Computed values

## Pd5Al2 (Ibam)
r2SCAN results
spectral width of the hyperbolic region: 0.00 eV
chroma C*: 2
lightness in CIE L*a*b* colour space: 79
color coordinate a*: 0.00
b*: 2
lowest principal plasma energy: 4.35 eV

## Bi1 In1 Sn1 (Pnma, No. 62)
r2SCAN+rVV10 results
spectral width of the hyperbolic region: 0.00 eV
chroma C*: 0.0
lightness in CIE L*a*b* colour space: 92.2
color coordinate a*: 0.00
b*: 0.0
lowest principal plasma energy: 5.59 eV

## V6FeGe (Pm-3)
r2SCAN results
spectral width of the hyperbolic region: 0.00 eV
chroma C*: 2
lightness in CIE L*a*b* colour space: 83.2
color coordinate a*: -1
b*: 2
lowest principal plasma energy: 2.61 eV

## Ti8C4N (R-3m)
r2SCAN results
spectral width of the hyperbolic region: 0.00 eV
chroma C*: 4
lightness in CIE L*a*b* colour space: 71.9
color coordinate a*: 3
b*: 3
lowest principal plasma energy: 1.79 eV

## Sr2Rh12Si7 (P-6)
r2SCAN results
spectral width of the hyperbolic region: 0.00 eV
chroma C*: 2
lightness in CIE L*a*b* colour space: 79
color coordinate a*: 0.00
b*: 2
lowest principal plasma energy: 1.74 eV

## TiTa2C3 (P-3m1)
r2SCAN results
spectral width of the hyperbolic region: 0.00 eV
chroma C*: 9
lightness in CIE L*a*b* colour space: 65
color coordinate a*: 9
b*: 3.6
lowest principal plasma energy: 6.74 eV

## Al3 Nd2 Ru1 (P63/mmc, No. 194)
r2SCAN+rVV10 results
spectral width of the hyperbolic region: 0.00 eV
chroma C*: 4
lightness in CIE L*a*b* colour space: 78
color coordinate a*: -1
b*: 3
lowest principal plasma energy: 2.61 eV

## L21 Cu2HfAl
r2SCAN results
spectral width of the hyperbolic region: 0.00 eV
chroma C*: 15
lightness in CIE L*a*b* colour space: 75.3
color coordinate a*: 1
b*: 15
lowest principal plasma energy: 5.83 eV

## N4 W3 Zr1 (Pm-3m, No. 221)
r2SCAN results
spectral width of the hyperbolic region: 0.00 eV
chroma C*: 7
lightness in CIE L*a*b* colour space: 88
color coordinate a*: 6
b*: 5
lowest principal plasma energy: 7.41 eV

## Zr6Pb2O (P4/mnc)
r2SCAN results
spectral width of the hyperbolic region: 0.00 eV
chroma C*: 2
lightness in CIE L*a*b* colour space: 75.3
color coordinate a*: 2
b*: 1
lowest principal plasma energy: 2.27 eV

## HfSb (Cmcm)
r2SCAN results
spectral width of the hyperbolic region: 0.00 eV
chroma C*: 2
lightness in CIE L*a*b* colour space: 75
color coordinate a*: 1
b*: 2
lowest principal plasma energy: 2.20 eV

## Hf2 In1 Nb1 (P4/mmm, No. 123)
r2SCAN+rVV10 results
spectral width of the hyperbolic region: 0.00 eV
chroma C*: 6
lightness in CIE L*a*b* colour space: 73
color coordinate a*: 4
b*: -4
lowest principal plasma energy: 3.24 eV

## Sc11Ga10 (I4/mmm)
r2SCAN results
spectral width of the hyperbolic region: 0.00 eV
chroma C*: 9
lightness in CIE L*a*b* colour space: 79
color coordinate a*: 0.00
b*: 9
lowest principal plasma energy: 1.11 eV

## Ga9 Ni2 Sc3 (Immm, No. 71)
r2SCAN results
spectral width of the hyperbolic region: 0.00 eV
chroma C*: 2
lightness in CIE L*a*b* colour space: 80
color coordinate a*: 0.00
b*: 2
lowest principal plasma energy: 2.48 eV

## Mn1 Mo1 Zr1 (Imma, No. 74)
r2SCAN results
spectral width of the hyperbolic region: 0.00 eV
chroma C*: 1
lightness in CIE L*a*b* colour space: 82
color coordinate a*: 0.00
b*: 1
lowest principal plasma energy: 2.36 eV

## B1 Ta4 Te8 (Pbam, No. 55)
r2SCAN+rVV10 results
spectral width of the hyperbolic region: 0.00 eV
chroma C*: 2
lightness in CIE L*a*b* colour space: 68.6
color coordinate a*: -1
b*: -2
lowest principal plasma energy: 0.80 eV

## Ge1 Sc4 Te3 (Cmmm, No. 65)
r2SCAN results
spectral width of the hyperbolic region: 0.00 eV
chroma C*: 6
lightness in CIE L*a*b* colour space: 66
color coordinate a*: 3
b*: 5
lowest principal plasma energy: 3.04 eV

## Ta5NbC6 (C2/m)
r2SCAN results
spectral width of the hyperbolic region: 0.00 eV
chroma C*: 26
lightness in CIE L*a*b* colour space: 79
color coordinate a*: 1
b*: 26
lowest principal plasma energy: 7.15 eV

## Ta11 W5 (Pm, No. 6)
r2SCAN+rVV10 results
spectral width of the hyperbolic region: 0.00 eV
chroma C*: 1
lightness in CIE L*a*b* colour space: 76
color coordinate a*: 0.00
b*: 1
lowest principal plasma energy: 7.17 eV

## Rh5Cu (P-3m1)
r2SCAN results
spectral width of the hyperbolic region: 0.00 eV
chroma C*: 3
lightness in CIE L*a*b* colour space: 91
color coordinate a*: 1
b*: 3
lowest principal plasma energy: 6.18 eV

## Nb3Mo3AlSn (R3)
r2SCAN+rVV10 results
spectral width of the hyperbolic region: 0.00 eV
chroma C*: 2
lightness in CIE L*a*b* colour space: 80
color coordinate a*: 1
b*: -2
lowest principal plasma energy: 1.91 eV

## Cr4 Mo1 (I4/m, No. 87)
r2SCAN results
spectral width of the hyperbolic region: 0.00 eV
chroma C*: 1
lightness in CIE L*a*b* colour space: 80.4
color coordinate a*: 0.00
b*: -1
lowest principal plasma energy: 3.19 eV

## In1 Mn2 Pd4 Sb1 (P4/mmm, No. 123)
r2SCAN results
spectral width of the hyperbolic region: 0.00 eV
chroma C*: 8.5
lightness in CIE L*a*b* colour space: 71
color coordinate a*: 5
b*: 7
lowest principal plasma energy: 5.79 eV

## C3 Cr2 Tb2 (C2/m, No. 12)
r2SCAN results
spectral width of the hyperbolic region: 0.00 eV
chroma C*: 1
lightness in CIE L*a*b* colour space: 70
color coordinate a*: 1
b*: 0.0
lowest principal plasma energy: 1.59 eV

## Ga4 Ni4 Y3 (Immm, No. 71)
r2SCAN results
spectral width of the hyperbolic region: 0.00 eV
chroma C*: 3
lightness in CIE L*a*b* colour space: 77
color coordinate a*: 3
b*: 1
lowest principal plasma energy: 2.49 eV

## Pd1 Sm1 Zn1 (P-62m, No. 189)
r2SCAN results
spectral width of the hyperbolic region: 0.00 eV
chroma C*: 7
lightness in CIE L*a*b* colour space: 78
color coordinate a*: -2
b*: 6
lowest principal plasma energy: 3.25 eV

## La2 Ni1 P2 (P63/mmc, No. 194)
r2SCAN results
spectral width of the hyperbolic region: 0.00 eV
chroma C*: 11
lightness in CIE L*a*b* colour space: 70
color coordinate a*: 3
b*: 10.3
lowest principal plasma energy: 1.35 eV

## Cr2 Te4 Zn1 (Fd-3m, No. 227)
r2SCAN results
spectral width of the hyperbolic region: 0.00 eV
chroma C*: 2
lightness in CIE L*a*b* colour space: 69
color coordinate a*: -1
b*: 1
α_sol (flat surface): 62 %

## As2 Pa1 (P4/nmm, No. 129)
r2SCAN+rVV10 results
spectral width of the hyperbolic region: 0.00 eV
chroma C*: 5
lightness in CIE L*a*b* colour space: 80
color coordinate a*: -5
b*: 2
lowest principal plasma energy: 1.50 eV

## Bi2 La4 Sn1 (I-42d, No. 122)
r2SCAN+rVV10 results
spectral width of the hyperbolic region: 0.00 eV
chroma C*: 5
lightness in CIE L*a*b* colour space: 68.4
color coordinate a*: -3
b*: -4
lowest principal plasma energy: 1.40 eV

## Os2 Si2 Th1 (I4/mmm, No. 139)
r2SCAN results
spectral width of the hyperbolic region: 0.00 eV
chroma C*: 3
lightness in CIE L*a*b* colour space: 69
color coordinate a*: -2
b*: -1
lowest principal plasma energy: 3.64 eV

## Bi1 Te1 Th1 (P4/nmm, No. 129)
r2SCAN+rVV10 results
spectral width of the hyperbolic region: 0.85 eV
chroma C*: 8
lightness in CIE L*a*b* colour space: 68.2
color coordinate a*: -2
b*: -7
lowest principal plasma energy: 1.29 eV